First-principles data

F on an O site at the (100) twin boundary of monoclinic HfO2, q = +1, 1 solute atom per 1.10 nm²
functional: r2SCAN
remark: not checked against measurements; no finite-size charge correction
segregation energy from a substitutional site in bulk HfO2 (negative if bound) (most stable site): -0.02 eV